Simulation summary

crystal  symmetry  system  theory  result
Bi₂Pb₂RbCs(0 1 0)  Imm2, #44  14.0 Å film  r²SCAN  ionization potential 3.63 eV
GaGe₂Sb  I4̄2d, #122  -  PBEsol  density of states within about 0.2 eV of the Fermi level 0.034 states/eV per atom